| compound | symmetry | system | method | remark | result |
|---|---|---|---|---|---|
| h-BN | P6_3/mmc, hexagonal | missing nitrogen atom paired with hydrogen in an interstitial position, at the measured lattice, charge -1, spin 1/2, about Cs symmetry, nucleus: B with 3 N at 1.42 to 1.46 Å, 2.62 Å from the atom with the most spin, mean of 2 alike | r²SCAN on HSE06 geometries | in a test radical the isotropic part was over 25% off the all-electron value | isotropic hyperfine parameter a for ¹¹B 2.91 MHz; axial part b of the boron-11 hyperfine tensor (where A∥ = a + 2b) 1.23 MHz |
| alpha-quartz SiO2 | - | substitutional boron on the silicon site paired with substitutional phosphorus on the silicon site, charge -1, spin 1/2, about C1 symmetry, nucleus: B with 4 O at 1.46 to 1.49 Å, part of the defect, 2.83 Å from the atom with the most spin | PBEsol on HSE06 geometries | this charge is never the stable one | isotropic hyperfine parameter a for ¹¹B -4.27 MHz; axial part b of the boron-11 hyperfine tensor (where A∥ = a + 2b) 1.29 MHz; C_Q(¹¹B) 0.30 MHz; atomic spin population (Voronoi partitioning) 0.000 electrons |
| 4H-SiC | - | substitutional boron on the silicon site paired with substitutional boron on the silicon site, 4H polytype, charge -1, spin 1/2, on the hexagonal site of Si and the hexagonal site of Si, about C1 symmetry, nucleus: B with 3 C at 1.65 to 1.66 Å, part of the defect, 2.5 Å from the atom with the most spin | HSE06 hybrid DFT | in a test radical the isotropic part was over 25% off the all-electron value | isotropic hyperfine parameter a for ¹¹B -3.70 MHz; axial part b of the boron-11 hyperfine tensor (where A∥ = a + 2b) 3.18 MHz |